Calculated properties

* C₁₃H₁₀N₄Se₅ (C2): rVV10 conduction-band effective mass 2.15 m0
* ordered YGa₀.₅Al₀.₅N₂ (C2/m), under uniaxial strain of +1% in the [010] direction: PBEsol (remark: doubtful) conduction-band effective mass 0.37 m0
* ordered Ga₀.₂Al₀.₈As (I4̄m2), under uniaxial strain of +1% in the [110] direction: PBEsol (remark: doubtful) conduction-band effective mass 0.33 m0
* SrAgAuSiTe3Se (P1): TASK conduction-band effective mass 0.49 m0
* GeBr₃ (R3̄): r2SCAN+D3(BJ) (remark: doubtful) conduction-band effective mass 1.31 m0
* C₁₄H₁₆Cl₂N₂O₆ (P1̄), under 2 GPa: r2SCAN+D3(BJ) (remark: doubtful) conduction-band effective mass 6.35 m0
* W₂MoSe₄Te₂ (P3m1), (0001) plane strained biaxially by +0.75%: SCAN conduction-band effective mass 0.41 m0
* C₄Br₆ (C2/m): LDA (remark: doubtful) conduction-band effective mass 1.30 m0
* LuGaO₃ (Imma): HSE06 conduction-band effective mass 0.37 m0
* NaS (Cmce), +2.25% shear deformation between [100] and [010]: r2SCAN (remark: doubtful: it relaxed to a cell whose proportions differ from the given one's by over 8%) conduction-band effective mass 0.64 m0
* Rb₂PbI₄ (C2/m): r2SCAN conduction-band effective mass 0.54 m0
* CdSnBr₆ (P3): PBEsol conduction-band effective mass 0.36 m0
* CsK2InBr4 (I4/mmm): r2SCAN conduction-band effective mass 0.52 m0
* Li₆PO₅I (F4̄3m): LDA conduction-band effective mass 0.53 m0
* K₂InBiI₆ (R3): TASK conduction-band effective mass 0.41 m0
* C₇H₃ClN₂O₂ (P1̄), under 1.5 GPa: HSE06+D3(BJ) (remark: doubtful) conduction-band effective mass 5.64 m0